First-principles data

ScHfAg4 in P4/mmm, (110) surface, 9.9 Å film | r²SCAN | DOS within ~0.2 eV of EF 0.659 states/eV per atom
C2 Hf2 N1 Zr1 in P-3m1, (10-10) facet, thickness t = 8.4 Å | TASK | DOS within ~0.2 eV of EF 0.522 states/eV per atom
Ga1 In5 Y6 in Cmmm, (010) facet, thickness t = 15.6 Å | GGA-PBEsol | DOS within ~0.2 eV of EF 0.711 states/eV per atom
CaIrCoSi2 in I-4m2, (100) surface, 7.9 Å film | HSEsol | DOS within ~0.2 eV of EF 0.373 states/eV per atom
Bi4 Sc5 Se1, film with its surfaces parallel to the (001) planes, film thickness ~15 Å, plane indexed on the ordered lattice, In replacing the outermost Bi atoms | r²SCAN | DOS within ~0.2 eV of EF 0.543 states/eV per atom
Mn1 Pt2 Zr1 in I4/mmm, (100) facet, thickness t = 6.0 Å | mBEEF | DOS within ~0.2 eV of EF 0.711 states/eV per atom | spin polarization near EF -11.98 % | largest on-site spin moment 4.430 μB
MgAl2B6 in P6/mmm | r²SCAN | DOS within ~0.2 eV of EF 0.084 states/eV per atom
Al1 Mo1 Ti2 in P4/mmm, (110) facet, thickness t = 6.8 Å | r²SCAN+SOC | DOS within ~0.2 eV of EF 1.006 states/eV per atom
Cd1 Sn2 Te3 in I4/mmm, (100) facet, thickness t = 6.6 Å | GGA-PBEsol | DOS within ~0.2 eV of EF 0.376 states/eV per atom
Cu1 Ga2 Te4, film with its surfaces parallel to the (101) planes, film thickness ~10 Å, plane indexed on the ordered lattice, S replacing the outermost Te atoms | v2-sregTM | DOS within ~0.2 eV of EF 0.601 states/eV per atom
Nb2 Pt1 Se6 in C2/m, 2D sheet, 2L | rVV10 | DOS within ~0.2 eV of EF 0.204 states/eV per atom
Cu4 Ru1 Y5, film with its surfaces parallel to the (110) planes, t ≈ 7 Å, outermost Cu atoms replaced with Ag | HSE | DOS within ~0.2 eV of EF 0.657 states/eV per atom